Simulation summary

- Hf2Zr2S5Te3 (space group Pm): DFT-LDA density of states within about 0.4 eV of the Fermi level 0.192 states/eV per atom